MnMoO3(SeO3)·H2O [P-1, triclinic] | r²SCAN+U | V/N 11.9 Å³ per atom